First-principles data

NbTe (space group P63/mmc) by AM05 -> ΔHf -0.1 eV atom⁻¹
CrRbTeO6 (space group P312) by DFT-PBEsol -> ΔHf -1.5 eV atom⁻¹
Ti4TaCrSi4 (space group P3m1) by DFT-PBEsol -> ΔHf 0.1 eV atom⁻¹
Nb6Al2MgC3 (space group Cm), Cm ordering, 33% unlike pairs by DFT-HSE06 (remark: doubtful: it includes the strain energy of another functional's geometry) -> ΔHf -0.6 eV atom⁻¹
Bi4SnCd3Cu4 (space group P-43m) by DFT-HSE06 (remark: doubtful: it includes the strain energy of another functional's geometry) -> ΔHf 0.0 eV atom⁻¹
AgHfF6 (space group R-3) by DFT-PBEsol (remark: doubtful: it relaxed to a cell whose proportions differ from the given one's by over 8%) -> ΔHf -2.7 eV atom⁻¹
LuAsO4 (space group P4/nbm) by PBEsol+D3 (remark: doubtful: it includes the strain energy of another functional's geometry) -> ΔHf -2.5 eV atom⁻¹
Mg4PbS3Se2 (space group I4mm) by DFT-HSE06 (remark: doubtful: it includes the strain energy of another functional's geometry) -> ΔHf -1.2 eV atom⁻¹
Pt2Fe4NbTa (space group P4/mmm), FM ordering by DFT-r2SCAN -> ΔHf -0.2 eV atom⁻¹
In2ZnTi3 (space group P4/mmm) by DFT-PBEsol -> ΔHf -0.2 eV atom⁻¹
Zr4C3P (space group R-3m) by DFT-r2SCAN -> ΔHf -1.2 eV atom⁻¹
ZnScBi (space group P4/nmm) by WC (remark: doubtful: it includes the strain energy of another functional's geometry) -> ΔHf -0.4 eV atom⁻¹